Calculated properties

* tetragonal ZnMnAs (space group P4/nmm): DFT-PBEsol DOS within ~0.4 eV of EF 0.700 states/eV per atom, maximum spin magnetic moment on a single atom 2.816 μB
* beta-HGaO2, +2% biaxial strain in the (001) plane, other dimensions held: PET-OMat-S (machine-learned potential) strain-induced change in total energy 6.593 meV/atom, direction-averaged in-plane stress σip (positive for tension) 6.052 GPa
* NASICON-type RbSn2P3O12: LAK calculated minimum direct band gap 4.826 eV
* trigonal ScGaN2 (space group P3m1): PW91 cell volume per atom 13.3 A^3/atom
* rhombohedral Ba3WO6 (space group R-3), -0.8% biaxial strain in the (0001) plane: DFT-PBEsol strain-induced change in total energy 0.898 meV/atom, direction-averaged in-plane stress σip (positive for tension) -0.860 GPa
* Ag2Cu3NiSn2 (space group Pm): DFT-PBE cell volume per atom 15.9 A^3/atom
* trigonal W2S3Se (space group P3m1): rSCAN (remark: doubtful) DOS within ~0.4 eV of EF 0.357 states/eV per atom
* orthorhombic KNbO3 (space group Amm2), started as Pm: DFT-PBEsol total energy with respect to the P4mm structure -2.01 meV/atom
* tetragonal HfZrN2 (space group P4/mmm): AM05 DOS within ~0.2 eV of EF 0.309 states/eV per atom
* orthorhombic ScVBC (space group Pmmn): DFT-PBE cell volume per atom 11.4 A^3/atom
* tetragonal Ba2SbTaO6 (space group P4/mmm): DFT-r2SCAN calculated E_gap 0.00 eV
* IrCoNiAl3 (space group P3m1): DFT-PBE DOS within ~0.2 eV of EF 0.551 states/eV per atom, spin polarisation of the electronic states near the Fermi level -3.50 %, maximum spin magnetic moment on a single atom 0.592 μB